Computed values

1. GeWO4(0 1 0) slab in Pnna: DFT-r2SCAN (remark: may be polar) surface energy 1.48 J/m²
2. HfMnZn2 in R-3m: DFT-r2SCAN net magnetic moment 0.00 μB per atom
3. TiV2Co9(0001) slab in P-3m1: DFT-r2SCAN surface energy 2.41 J/m²
4. MgW2CoP4 in P-6m2: r²SCAN+rVV10 net magnetic moment 0.00 μB per atom
5. Li2Ti2Te3 in P6_3/mmc: DFT-r2SCAN (remark: the magnetic order is undecided) largest atomic moment 1.46 μB, magnetisation 0.00 T
6. Ni2Pd4CuAu(2 0 1) slab in P4/mmm: DFT-r2SCAN work function 4.87 eV
7. IrMoO6 in Pn-3: r²SCAN+U shear modulus 87 GPa, Young's modulus 168 GPa
8. FeCoAl4 in C2/m: DFT-r2SCAN largest atomic moment 0.85 μB, magnetisation 0.15 T, size of the spin polarisation at Fermi level 100 %, lead of parallel spins over the best other order 7 meV per magnetic atom
9. Sr3Mo2Al3 in Cmcm: DFT-r2SCAN (remark: the magnetic order is undecided) net magnetic moment 0.05 μB per atom
10. Ca5Zr3Ge6SiTeO28 in Pm: DFT-r2SCAN net magnetic moment 0.00 μB per atom
11. MgMo2O7 (magnesium dimolybdate) in Pa-3: DFT-r2SCAN shear modulus 22 GPa, Young's modulus 53 GPa
12. ScIr2 in P6_3/mmc: DFT-r2SCAN density 14.33 g/cm³, energy above competing phases 29 meV/atom, cohesive energy 6.91 eV/atom, states at Fermi level 0.47 per eV per atom
13. CoTi2Te5 in P-3m1: r²SCAN+rVV10 theoretical band gap 0.00 eV
14. Ni2TiS4 in Cm: DFT-r2SCAN volume 16.1 Å³ per atom
15. K4NaBi11Fe12O38 in I-4m2: r²SCAN+rVV10 volume 14.4 Å³ per atom
16. Zr2WO7 in P2_1: r²SCAN+rVV10 formation energy -3.18 eV per atom